DFT results

Q: What does r²SCAN+rVV10 give for Sc2SeTe2 [R-3m, rhombohedral] (remark: without LO-TO splitting)?
A: The highest optical phonon frequency at Γ is 271 cm-1.